With r²SCAN, we obtain for WMn$_{3}$O$_{6}$ in P$\bar{1}$ a net spin moment of 0.00 Bohr magnetons per atom. With LDA, we obtain for MoSb in P63/mmc (on the lattice of CrSb) a DOS within ~0.2 eV of E$_{F}$ of 1.000 states/eV per atom, a ⟨v$_{F}$⟩ of 3.436 10⁵ m/s and a largest on-site spin moment of 0.000 Bohr magnetons. Calculations on KLaZr2O6 in Pmm2 (at 6 GPa) with HSE06@PBE yield a calculated band-gap energy of 5.15 eV. With SevenNet-0 (machine-learned potential), we obtain for HfSi3O8 in P-4m2 a formation energy from the elements of -2.95 eV per atom. With r²SCAN, we obtain for Sn$_{3}$PbBa$_{2}$O$_{9}$ in P4/mmm (pressurized to 5 GPa) an average volume per atom of 13.6 Å^3/atom. With PET-MAD-S 1.6 (machine-learned potential), we obtain for WTiLi$_{2}$O$_{6}$ in P4/m a G$_{Hill}$ of 97.48 GPa, a Young's modulus (Voigt–Reuss–Hill average) of 240.9 GPa, a c$_{11}$ of 244.9 GPa, a c$_{12}$ of 102.7 GPa, a c$_{13}$ of 61.28 GPa and a c$_{33}$ of 453.3 GPa. With PBEsol, we obtain for Pt$_{2}$Pd in P$\bar{3}$m1 a calculated density of 18.55 g/cm3, a mean NN distance of 2.748 Å, an a-axis length of 2.753 Å, a lattice constant c of 6.773 Å and an average of the 12 shortest interatomic distances from the Pt site of 2.760 Å. Calculations on Al3B5Sb8 in Imm2 with rev-vdW-DF2 yield a formation energy from the elements of 0.59 eV per atom.